Calculated properties

At the vdW-DF3-opt2 level, ScAgTe2 (R3m, No. 160) shows a computed widest band gap in the vicinity of the Fermi level of 0.226 eV and a computed energy gap between occupied and unoccupied states of 0.226 eV.